First-principles data

When MoPt₃Pd₃(0001) surface (No. 176) (slab thickness = 9.0 Å) is calculated with vdW-DF3-opt2, the work function is 5.51 eV.
We ran vdW-DF2 on Y₃CoTe(110) surface (No. 11) (slab thickness = 10.4 Å) and found that its work function is 3.59 eV.
We ran HSE06 on Mg₃ZnGa₄(100) surface (No. 71) (slab thickness = 6.0 Å) and found that its work function is 3.34 eV.
When WNi₂(110) surface (No. 71) (slab thickness = 6.4 Å) is calculated with WC, the work function is 4.88 eV.
We ran HSE06 on Rh₃Pt₇(100) surface (No. 12) (slab thickness = 20.6 Å) and found that its work function is 4.87 eV.
We ran PBEsol on Rb(001) surface (No. 139) (slab thickness = 21.3 Å) and found that its work function is 2.14 eV. In experiments on Rb (Im-3m), the work function is 2.18 eV.
When TiNbPdZn(110) surface (No. 99) (slab thickness = 4.0 Å) is calculated with MVS, the work function is 3.95 eV.
When YNiGa₂(001) surface (No. 63) (slab thickness = 13.1 Å) is calculated with SOGGA, the work function is 4.12 eV.